First-principles data

tetragonal TiTaNbC3 in P4mm, #99 / SOGGA / density of states within about 0.4 eV of the Fermi level 0.308 states/eV per atom